Relaxed structures from a DFT study of an In vacancy near the interface of Al2O3 on cation-terminated In0.5Ga0.5As(001)

They can include metastable forms and reference structures, such as a clean host or a free molecule. Learned potentials proposed many of the starting structures, and made any amorphous part.

A periodic cell (Al58As48Ga28H2In27O98, charge -3), relaxed in r2SCAN:
261
Lattice="11.849 0 0 0 11.7451 0 0.4268 0.5867 31.418" pbc="T T T"
In 6.492 5.648 0.073
In 0.612 0.14 0.209
Ga 9.136 3.258 0.165
O 7.912 10.614 0.174
In 11.288 6.576 0.346
Ga 2.603 3.184 0.414
In 6.166 0.09 0.512
Ga 2.938 9.125 0.909
Ga 8.981 9.29 0.94
As 4.375 4.707 1.544
As 7.707 1.833 1.678
As 10.461 4.59 1.785
As 1.55 7.418 1.82
As 7.532 7.473 1.786
As 10.578 10.776 1.936
As 4.444 10.628 2.021
As 1.404 1.814 2.081
In 5.956 3.26 3.089
Ga 8.958 5.996 3.157
Ga 2.954 0.412 3.284
Ga 9.161 0.477 3.308
Ga 3.017 5.974 3.261
In 6.018 8.976 3.319
In 0.128 9.086 3.335
As 1.541 4.359 4.429
As 10.548 2.098 4.524
As 7.703 10.561 4.618
As 4.465 1.777 4.699
As 7.566 4.623 4.694
As 10.326 7.525 4.67
As 4.326 7.57 4.719
As 1.718 10.569 4.787
In 11.857 0.407 6.02
In 0.186 5.988 5.972
In 6.058 0.238 6.089
Ga 9.011 3.138 6.087
Ga 3.015 3.272 6.054
In 6 6.13 6.127
Ga 9.008 9.063 6.097
Ga 3.033 9.071 6.199
As 1.702 1.744 7.581
As 7.619 1.717 7.62
As 4.403 4.664 7.614
As 10.344 4.677 7.574
As 1.652 7.547 7.59
As 7.616 7.618 7.599
As 4.441 10.55 7.623
As 10.359 10.573 7.563
Ga 8.986 0.246 9.045
Ga 3.047 0.283 9.034
In 6.018 3.201 9.049
In 11.936 3.201 9.026
Ga 3.048 6.131 9.043
Ga 9.008 6.145 9.02
In 11.92 9.067 9.009
In 6.019 9.071 9.073
As 4.412 1.745 10.546
As 10.354 1.721 10.548
As 1.668 4.691 10.539
As 7.634 4.691 10.526
As 10.35 7.6 10.549
As 1.668 10.539 10.51
As 4.423 7.572 10.551
As 7.628 10.53 10.559
Ga 3.012 9.044 11.932
In 11.944 0.248 12.019
In 6.056 0.307 11.984
Ga 3.037 3.23 11.961
Ga 9.002 3.228 11.97
In 6.055 6.139 12.029
In 11.947 6.147 12.038
Ga 8.973 9.04 11.998
As 4.402 10.511 13.341
As 1.663 1.813 13.463
As 7.64 1.813 13.475
As 10.367 4.649 13.533
As 4.42 4.659 13.475
As 1.676 7.645 13.537
As 10.322 10.49 13.485
As 7.661 7.581 13.564
Ga 3.081 0.275 14.727
Ga 8.999 0.297 14.868
Ga 3.061 6.125 14.914
In 5.996 9.139 14.865
In 5.979 3.196 14.982
Ga 9.025 6.068 15.045
In 11.816 8.995 15.038
In 11.944 3.219 15.073
As 1.615 10.709 16.203
As 4.501 1.481 16.327
As 7.467 10.767 16.295
As 4.507 7.572 16.373
As 10.374 1.593 16.488
As 7.647 4.545 16.525
As 1.776 4.715 16.483
As 10.389 7.445 16.676
Ga 2.911 9.066 17.398
Ga 8.769 9.123 17.487
Ga 3.081 2.925 17.625
In 6.424 6.454 17.788
In 0.434 0.503 18.004
Ga 8.886 2.835 17.991
O 1.548 8.009 18.159
In 6.098 0.41 18.26
In 0.498 6.197 18.294
O 7.398 8.169 18.395
O 1.638 2.135 18.595
O 7.866 1.508 18.925
O 4.351 3.343 18.948
H 9.655 3.708 19.021
O 2.84 10.036 19.088
O 8.772 10.179 19.117
O 3.393 6.031 19.516
O 4.362 0.714 19.607
Al 1.386 9.001 19.586
O 5.75 10.253 19.682
O 0.745 4.636 19.772
Al 4.605 4.85 19.791
O 6.096 5.842 19.794
Al 7.248 9.308 19.757
O 11.539 9.355 19.842
O 11.69 11.782 19.948
Al 1.179 2.97 20.078
Al 10.222 10.655 20.121
Al 4.07 10.8 20.145
O 11.815 6.972 20.475
Al 4.407 2.259 20.581
Al 8.043 1.491 20.744
O 11.499 2.517 20.841
O 6.307 2.226 20.896
O 2.296 8.332 20.95
Al 3.127 6.822 21.001
O 9.608 0.503 21.106
O 2.63 2.943 21.096
O 7.232 8.22 21.195
Al 0.482 5.526 21.256
Al 11.044 8.354 21.342
O 4.782 4.039 21.381
Al 6.231 6.725 21.364
O 9.625 9.546 21.4
O 8.604 3.108 21.509
Al 11.468 0.851 21.625
O 3.226 10.633 21.799
Al 6.744 3.703 21.919
O 7.38 11.94 21.914
Al 10.33 3.296 21.971
O 2.151 5.67 21.992
O 4.583 6.941 21.982
O 4.341 1.207 22.18
O 10.985 4.926 22.247
O 1.286 0.94 22.396
Al 3.099 4.092 22.448
O 6.958 5.453 22.368
O 9.937 7.404 22.476
Al 8.534 8.562 22.495
O 0.376 9.058 22.53
Al 2.193 9.261 22.47
Al 6.021 1.091 22.621
Al 9.025 11.503 22.801
Al 2.907 12.115 22.836
O 10.91 11.439 22.999
O 11.047 2.341 23.282
O 6.558 2.698 23.358
Al 10.301 6.047 23.516
O 1.638 3.757 23.616
O 2.919 8.116 23.632
O 4.195 4.761 23.706
O 8.594 9.975 23.658
Al 1.071 2.068 23.813
Al 3.837 6.571 23.829
O 7.651 7.701 23.831
Al 11.844 10.237 23.823
O 8.893 1.164 23.944
Al 7.275 6.011 24.068
O 1.833 10.35 24.063
O 8.967 5.19 24.254
O 6.224 0.457 24.373
O 2.833 1.298 24.371
O 11.783 6.369 24.452
Al 7.386 1.773 24.592
Al 1.21 5.115 24.748
O 5.333 6.848 24.71
Al 10.338 1.704 24.948
Al 2.437 8.993 25.101
Al 8.214 8.957 25.098
O 2.653 5.967 25.239
O 11.057 9.577 25.242
O 12.123 1.444 25.251
Al 5.063 4.624 25.258
O 6.815 4.792 25.257
O 6.393 9.56 25.378
O 9.515 7.578 25.557
Al 8.562 4.161 25.747
Al 11.435 7.784 25.729
O 10.282 3.39 25.818
Al 3.727 1.458 25.911
Al 5.434 8.181 25.898
Al 6.125 11.237 25.874
O 7.89 2.527 26.029
O 4.661 3.016 25.972
O 1.276 8.333 26.212
O 3.762 8.763 26.211
O 9.775 0.516 26.298
O 1.077 4.302 26.321
O 4.606 11.795 26.529
O 8.624 9.726 26.68
Al 10.322 10.529 26.721
Al 0.778 1.054 26.869
O 4.546 5.37 26.883
Al 2.648 5.112 27.049
O 2.431 1.496 27.141
Al 11.463 3.672 27.137
O 11.171 6.581 27.074
Al 9.405 6.679 27.08
O 6.6 7.484 27.071
O 12.14 11.178 27.086
O 6.991 12.067 27.215
O 8.717 5.089 27.271
Al 8.49 1.321 27.42
Al 2.635 8.108 27.615
Al 4.882 3.669 27.76
O 11.565 2.058 27.884
O 1.936 6.47 27.981
Al 7.645 8.884 28.035
Al 5.617 6.36 28.138
O 3.142 3.818 28.219
O 10.846 9.473 28.214
O 4.195 7.566 28.404
O 6.04 9.728 28.392
Al 5.466 12.095 28.397
O 4.945 2.085 28.461
O 8.62 2.719 28.512
O 6.244 4.658 28.493
Al 12.13 6.228 28.497
O 8.877 7.518 28.466
Al 0.414 10.4 28.647
O 11.79 4.509 28.707
O 2.011 9.524 28.693
Al 3.116 1.957 28.801
Al 7.982 4.282 28.768
O 9.32 12.134 28.881
O 3.75 11.895 29.159
Al 10.747 1.332 29.335
Al 5.222 8.582 29.433
Al 9.996 8.516 29.481
O 8.453 9.58 29.48
O 6.228 7.149 29.737
O 11.444 7.235 29.692
Al 3.062 10.473 29.805
Al 8.151 11.228 29.847
O 11.868 11.72 29.785
O 1.708 2.114 29.883
O 6.566 12.031 29.854
Al 0.658 3.537 30.073
O 8.321 4.815 30.452
O 10.91 2.69 30.559
O 4.219 9.373 30.596
H 4.051 3.081 30.828
O 1.551 4.637 31.061
O 10.414 8.845 31.193
O 2.181 10.749 31.283

A periodic cell (Al58As48Ga28H2In27O98, charge -1), relaxed in r2SCAN:
261
Lattice="11.849 0 0 0 11.7451 0 0.4268 0.5867 31.418" pbc="T T T"
In 6.547 5.636 0.027
In 0.477 0.024 0.068
Ga 9.179 3.268 0.149
O 7.885 10.648 0.143
Ga 2.87 3.282 0.244
In 11.273 6.646 0.346
In 6.184 0.185 0.445
Ga 2.853 9.156 0.847
Ga 8.984 9.351 0.886
As 4.423 4.775 1.562
As 2.345 1.171 1.664
As 7.718 1.879 1.672
As 7.509 7.538 1.738
As 10.438 4.653 1.775
As 1.545 7.435 1.829
As 4.158 10.982 1.84
As 10.58 10.837 1.934
In 5.972 3.286 3.093
Ga 8.936 6.057 3.179
Ga 9.143 0.538 3.307
Ga 2.995 5.997 3.282
In 6.004 9.027 3.318
In 0.127 9.119 3.313
Ga 3 0.39 3.832
As 1.55 4.354 4.423
As 10.559 2.119 4.515
As 7.678 10.624 4.59
As 7.562 4.665 4.695
As 4.292 7.641 4.686
As 10.325 7.572 4.658
As 4.558 1.897 4.862
As 1.616 10.523 4.951
In 0.181 6.002 5.966
In 11.788 0.474 6.127
Ga 9.04 3.193 6.094
Ga 2.996 3.363 6.145
In 6 6.192 6.124
Ga 8.986 9.087 6.1
In 6.112 0.265 6.194
Ga 3.038 9.062 6.299
As 1.698 1.788 7.612
As 7.67 1.775 7.648
As 4.414 4.743 7.639
As 10.356 4.713 7.58
As 1.634 7.538 7.615
As 7.607 7.659 7.602
As 10.316 10.588 7.588
As 4.448 10.576 7.654
Ga 9.006 6.177 9.034
In 11.909 9.087 9.031
Ga 3.044 0.314 9.07
Ga 8.988 0.28 9.101
In 6.027 3.245 9.065
In 11.932 3.24 9.072
Ga 3.045 6.164 9.1
In 6.023 9.097 9.119
As 4.42 1.778 10.544
As 7.638 4.727 10.534
As 1.661 10.564 10.513
As 10.362 1.748 10.573
As 1.668 4.72 10.566
As 4.422 7.602 10.577
As 10.345 7.621 10.558
As 7.625 10.563 10.583
In 6.048 0.338 12.012
In 11.948 0.269 12.049
Ga 3.039 3.251 11.983
Ga 8.999 3.256 11.993
Ga 3.005 9.073 11.954
Ga 8.971 9.063 12.02
In 6.056 6.162 12.058
In 11.941 6.174 12.068
As 4.397 10.535 13.348
As 1.666 1.835 13.473
As 7.638 1.84 13.483
As 4.421 4.676 13.482
As 10.365 4.668 13.542
As 1.672 7.671 13.546
As 10.324 10.508 13.493
As 7.659 7.607 13.573
Ga 3.078 0.293 14.742
Ga 8.996 0.315 14.877
Ga 3.059 6.143 14.922
In 5.989 9.161 14.879
In 5.975 3.215 15.002
In 11.939 3.235 15.09
Ga 9.022 6.088 15.058
In 11.811 9.013 15.06
As 1.616 10.721 16.207
As 4.505 1.49 16.33
As 7.467 10.783 16.298
As 4.506 7.584 16.374
As 10.374 1.602 16.491
As 7.651 4.56 16.528
As 1.777 4.728 16.483
As 10.385 7.457 16.681
Ga 2.907 9.071 17.402
Ga 8.763 9.132 17.491
Ga 3.078 2.928 17.623
In 6.421 6.461 17.791
In 0.43 0.502 18.011
Ga 8.886 2.838 17.999
O 1.54 8.015 18.151
In 6.096 0.411 18.271
In 0.501 6.201 18.302
O 7.39 8.178 18.39
O 1.633 2.137 18.584
O 7.865 1.51 18.925
O 4.349 3.344 18.943
H 9.656 3.72 19.019
O 2.833 10.036 19.088
O 8.765 10.182 19.119
O 3.388 6.033 19.511
O 4.354 0.713 19.601
Al 1.378 9 19.586
O 5.747 10.261 19.678
O 0.749 4.634 19.765
Al 4.6 4.85 19.785
O 6.09 5.843 19.79
Al 7.242 9.311 19.76
O 11.528 9.348 19.836
O 11.684 11.775 19.948
Al 1.176 2.966 20.071
Al 10.216 10.65 20.123
Al 4.064 10.799 20.143
O 11.813 6.967 20.47
Al 4.401 2.259 20.574
Al 8.043 1.486 20.744
O 11.495 2.51 20.827
O 6.303 2.217 20.899
O 2.291 8.329 20.946
Al 3.125 6.821 20.998
O 9.606 0.5 21.113
O 2.625 2.937 21.09
Al 0.486 5.521 21.25
O 7.225 8.22 21.196
Al 11.036 8.348 21.336
O 4.78 4.036 21.373
Al 6.228 6.723 21.36
O 9.619 9.543 21.404
O 8.598 3.106 21.503
Al 11.459 0.848 21.626
O 3.222 10.627 21.8
Al 6.74 3.7 21.911
O 7.377 11.938 21.919
Al 10.326 3.291 21.952
O 2.152 5.666 21.993
O 4.58 6.934 21.985
O 4.336 1.209 22.172
O 10.987 4.917 22.235
O 1.279 0.931 22.388
Al 3.098 4.084 22.439
O 6.957 5.449 22.361
O 9.93 7.398 22.475
Al 8.528 8.559 22.494
O 0.368 9.054 22.522
Al 2.185 9.255 22.469
Al 6.017 1.099 22.609
Al 9.013 11.504 22.809
Al 2.905 12.115 22.818
O 10.897 11.443 23.02
O 11.041 2.333 23.265
O 6.552 2.705 23.36
Al 10.304 6.032 23.496
O 1.637 3.749 23.614
O 2.909 8.098 23.629
O 4.191 4.749 23.701
O 8.582 9.971 23.665
Al 1.069 2.061 23.798
Al 3.835 6.557 23.811
O 7.643 7.691 23.833
Al 11.832 10.224 23.819
O 8.871 1.176 23.954
Al 7.286 5.995 24.055
O 1.817 10.331 24.068
O 8.972 5.178 24.245
O 6.204 0.464 24.37
O 2.827 1.286 24.359
O 11.777 6.351 24.452
Al 7.363 1.783 24.604
Al 1.212 5.103 24.743
O 5.32 6.813 24.725
Al 10.342 1.695 24.919
Al 8.205 8.942 25.094
Al 2.423 8.975 25.093
O 12.119 1.447 25.24
O 11.043 9.55 25.235
Al 5.061 4.631 25.251
O 6.821 4.783 25.257
O 2.66 5.94 25.256
O 6.379 9.542 25.381
O 9.503 7.56 25.568
Al 8.566 4.148 25.726
Al 11.424 7.758 25.718
O 10.275 3.374 25.811
Al 6.107 11.223 25.844
Al 3.718 1.445 25.889
Al 5.421 8.159 25.891
O 4.652 3.01 25.967
O 7.864 2.523 26.069
O 1.266 8.294 26.202
O 3.751 8.742 26.208
O 9.775 0.502 26.277
O 1.068 4.297 26.325
O 4.594 11.778 26.526
O 8.608 9.708 26.686
Al 10.309 10.509 26.697
Al 0.757 1.046 26.853
O 4.551 5.344 26.91
Al 2.64 5.092 27.045
O 2.419 1.469 27.126
Al 11.456 3.68 27.135
O 11.163 6.545 27.077
Al 9.398 6.654 27.077
O 6.587 7.473 27.082
O 12.12 11.167 27.059
O 6.973 12.046 27.197
O 8.735 5.049 27.27
Al 8.485 1.277 27.377
Al 2.623 8.078 27.588
Al 4.879 3.639 27.748
O 11.573 2.071 27.881
O 1.935 6.446 27.998
Al 7.633 8.855 28.027
Al 5.621 6.323 28.131
O 3.128 3.787 28.223
O 10.829 9.453 28.201
O 4.933 2.051 28.449
O 4.186 7.55 28.406
O 6.039 9.721 28.422
Al 5.441 12.056 28.357
O 8.827 2.673 28.537
O 6.284 4.598 28.479
Al 12.126 6.217 28.496
O 8.868 7.485 28.469
O 1.979 9.501 28.639
Al 12.228 10.405 28.62
Al 8.033 4.219 28.742
O 11.839 4.49 28.747
Al 3.109 1.908 28.765
O 9.252 12.063 28.828
O 3.734 11.858 29.146
Al 10.577 1.428 29.253
Al 5.209 8.557 29.434
Al 9.986 8.502 29.464
O 8.423 9.525 29.509
O 6.207 7.111 29.74
O 11.428 7.215 29.702
Al 3.036 10.421 29.736
O 11.745 11.76 29.708
Al 8.094 11.182 29.806
O 6.534 12.032 29.834
O 1.754 2.056 29.929
Al 0.708 3.488 30.089
O 8.347 4.778 30.432
O 10.93 2.681 30.588
H 4.281 3.262 30.61
O 4.201 9.368 30.597
O 1.623 4.467 31.206
O 10.431 8.89 31.174
O 2.04 10.629 31.16

A periodic cell (Al58As48Ga28H2In27O98, charge -1), relaxed in r2SCAN:
261
Lattice="11.849 0 0 0 11.7451 0 0.4268 0.5867 31.418" pbc="T T T"
In 6.616 5.689 0.01
In 0.607 0.158 0.128
Ga 9.175 3.266 0.122
O 7.963 10.645 0.155
In 11.316 6.518 0.299
Ga 2.537 3.195 0.359
In 6.222 0.109 0.501
Ga 2.964 9.184 0.881
Ga 9.029 9.311 0.902
As 4.474 4.704 1.451
As 7.731 1.897 1.684
As 10.441 4.603 1.786
As 1.552 7.46 1.812
As 7.571 7.51 1.767
As 10.655 10.775 1.919
As 1.408 1.794 2.033
As 4.476 10.668 2.006
Ga 3.522 6.458 2.806
Ga 9.274 0.562 3.188
In 5.978 3.295 3.155
Ga 8.969 6.038 3.155
Ga 2.978 0.435 3.259
In 6.125 9.088 3.3
In 0.133 9.09 3.404
As 0.807 3.748 4.45
As 7.777 10.675 4.637
As 4.398 1.826 4.703
As 7.62 4.636 4.714
As 10.321 7.518 4.691
As 4.44 7.637 4.733
As 10.682 2.097 4.831
As 1.752 10.584 4.777
In 11.927 5.848 5.993
In 6.012 0.267 6.088
Ga 2.7 3.081 6.066
Ga 8.969 9.046 6.107
In 0.084 0.25 6.229
Ga 9.013 3.248 6.249
In 5.983 6.047 6.171
Ga 3.01 9.067 6.206
As 4.242 4.585 7.505
As 1.619 7.477 7.512
As 7.603 1.714 7.615
As 7.565 7.6 7.607
As 4.434 10.528 7.624
As 10.294 10.5 7.621
As 10.302 4.715 7.734
As 1.664 1.64 7.772
In 5.926 3.198 9.004
Ga 3.017 6.097 9.02
In 11.908 8.979 9.015
Ga 3.065 0.19 9.143
Ga 8.946 0.235 9.089
In 11.89 3.178 9.137
Ga 8.915 6.167 9.12
In 5.988 9.05 9.105
As 7.54 4.661 10.531
As 4.382 7.533 10.538
As 1.632 10.46 10.534
As 4.41 1.719 10.566
As 10.304 1.682 10.592
As 1.656 4.688 10.556
As 10.323 7.579 10.586
As 7.595 10.513 10.575
In 6.042 0.289 12.028
Ga 3.017 3.21 11.978
Ga 8.938 3.21 11.99
Ga 2.982 8.987 11.961
Ga 8.951 9.034 12.028
In 11.92 11.949 12.045
In 6.001 6.12 12.06
In 11.923 6.119 12.077
As 4.373 10.48 13.339
As 1.637 1.789 13.457
As 7.612 1.798 13.504
As 4.386 4.633 13.494
As 10.327 4.619 13.531
As 10.298 10.469 13.508
As 1.648 7.616 13.562
As 7.629 7.566 13.559
Ga 3.059 11.999 14.729
Ga 8.983 0.284 14.891
Ga 3.034 6.1 14.938
In 5.973 9.126 14.878
In 5.948 3.181 15.011
Ga 8.997 6.052 15.05
In 11.917 3.196 15.079
In 11.795 8.977 15.067
As 1.598 10.694 16.203
As 4.478 1.452 16.33
As 7.447 10.753 16.298
As 4.489 7.551 16.374
As 10.361 1.573 16.498
As 7.629 4.534 16.525
As 1.749 4.691 16.487
As 10.363 7.423 16.679
Ga 2.899 9.051 17.398
Ga 8.753 9.111 17.49
Ga 3.069 2.906 17.627
In 6.413 6.445 17.791
In 0.429 0.486 18.014
Ga 8.873 2.823 17.996
O 1.528 7.998 18.148
In 6.086 0.394 18.272
In 0.485 6.187 18.299
O 7.378 8.164 18.391
O 1.625 2.122 18.592
O 7.853 1.498 18.923
O 4.343 3.334 18.939
H 9.642 3.707 19.015
O 2.826 10.024 19.08
O 8.76 10.17 19.112
O 3.387 6.027 19.505
O 4.346 0.707 19.601
Al 1.369 8.987 19.581
O 5.739 10.254 19.672
O 0.742 4.63 19.767
Al 4.595 4.842 19.782
O 6.088 5.832 19.79
Al 7.235 9.303 19.756
O 11.521 9.347 19.829
O 11.681 11.772 19.951
Al 1.171 2.963 20.075
Al 10.209 10.651 20.118
Al 4.054 10.792 20.138
O 11.812 6.969 20.468
Al 4.397 2.252 20.578
Al 8.033 1.486 20.744
O 11.489 2.511 20.828
O 6.297 2.219 20.895
O 2.288 8.325 20.942
Al 3.123 6.818 20.991
O 9.598 0.5 21.104
O 2.623 2.938 21.089
O 7.223 8.219 21.194
Al 0.483 5.523 21.25
Al 11.034 8.352 21.334
O 4.774 4.035 21.373
Al 6.225 6.721 21.356
O 9.617 9.549 21.401
O 8.594 3.106 21.501
Al 11.458 0.85 21.623
O 3.217 10.626 21.791
Al 6.737 3.702 21.91
O 7.371 11.939 21.92
Al 10.322 3.295 21.954
O 2.15 5.668 21.988
O 4.577 6.937 21.977
O 4.331 1.202 22.177
O 10.984 4.921 22.237
O 1.28 0.936 22.389
Al 3.099 4.089 22.437
O 6.953 5.453 22.362
O 9.928 7.404 22.469
Al 8.527 8.565 22.493
O 0.369 9.06 22.521
Al 2.186 9.255 22.46
Al 6.011 1.094 22.619
Al 9.014 11.506 22.8
Al 2.899 12.106 22.829
O 10.899 11.448 23.008
O 11.043 2.339 23.266
O 6.547 2.705 23.356
Al 10.304 6.045 23.497
O 1.639 3.757 23.609
O 2.916 8.112 23.626
O 4.193 4.759 23.7
O 8.591 9.979 23.661
Al 1.069 2.071 23.796
Al 3.842 6.57 23.809
O 7.645 7.706 23.833
Al 11.841 10.239 23.812
O 8.879 1.174 23.944
Al 7.277 6.014 24.056
O 1.83 10.349 24.056
O 8.97 5.197 24.245
O 6.21 0.47 24.383
O 2.832 1.29 24.366
O 11.784 6.372 24.439
Al 7.374 1.787 24.593
Al 1.215 5.12 24.731
O 5.333 6.841 24.707
Al 10.34 1.7 24.919
Al 2.439 8.995 25.091
Al 8.216 8.961 25.096
O 12.124 1.458 25.241
Al 5.068 4.626 25.244
O 2.66 5.962 25.241
O 11.06 9.581 25.239
O 6.82 4.795 25.251
O 6.397 9.567 25.388
O 9.512 7.589 25.553
Al 8.563 4.163 25.722
Al 11.438 7.788 25.706
O 10.274 3.382 25.798
Al 3.732 1.458 25.893
Al 5.438 8.18 25.882
Al 6.126 11.243 25.875
O 7.875 2.534 26.043
O 4.665 3.018 25.973
O 1.28 8.334 26.208
O 3.767 8.764 26.206
O 9.782 0.521 26.286
O 1.074 4.31 26.311
O 4.615 11.809 26.551
O 8.628 9.728 26.69
Al 10.325 10.532 26.709
Al 0.781 1.061 26.849
O 4.559 5.37 26.885
Al 2.654 5.117 27.025
O 2.436 1.496 27.134
Al 11.456 3.676 27.104
O 11.172 6.591 27.055
Al 9.407 6.682 27.064
O 6.602 7.493 27.073
O 12.139 11.189 27.078
O 6.995 12.07 27.226
O 8.734 5.083 27.254
Al 8.497 1.319 27.394
Al 2.639 8.108 27.597
Al 4.892 3.676 27.748
O 11.587 2.075 27.883
O 1.948 6.469 27.976
Al 7.655 8.878 28.035
Al 5.624 6.356 28.123
O 3.144 3.822 28.21
O 10.853 9.481 28.22
O 4.2 7.571 28.405
O 6.064 9.738 28.419
Al 5.47 12.112 28.39
O 4.956 2.103 28.484
O 8.707 2.707 28.52
O 6.271 4.653 28.486
Al 12.138 6.23 28.459
O 8.888 7.507 28.467
Al 0.415 10.416 28.633
Al 8.013 4.267 28.73
O 11.773 4.517 28.682
O 2.01 9.532 28.686
Al 3.124 1.966 28.771
O 9.314 12.105 28.852
O 3.754 11.91 29.162
Al 10.698 1.363 29.29
Al 5.228 8.583 29.427
Al 10.013 8.511 29.472
O 8.459 9.553 29.511
O 6.232 7.147 29.735
O 11.45 7.216 29.677
Al 3.069 10.475 29.777
Al 8.148 11.212 29.821
O 11.856 11.758 29.765
O 1.752 2.156 29.91
O 6.574 12.043 29.864
Al 0.648 3.553 30.023
O 8.362 4.817 30.423
O 10.916 2.697 30.553
O 4.221 9.379 30.593
H 4.093 3.205 30.843
O 1.496 4.673 31.045
O 10.469 8.839 31.192
O 2.189 10.767 31.264
